DFT results

[r2SCAN+rVV10] monoclinic TlS (space group #15): bulk modulus B = 25 GPa; vs experimental value: TlS (TlSe type (TlS I), I4/mcm): bulk modulus 29 GPa (polycrystal, 298 K, high-pressure X-ray diffraction)
[DFT-r2SCAN] Ni2PtCu2Al5 (space group P3m1): bulk modulus B = 143 GPa